DFT results

rhombohedral GaZnPS in R3m / HSE06 hybrid DFT / computed minimum direct band gap 2.85 eV / computed band gap including spin-orbit coupling 2.75 eV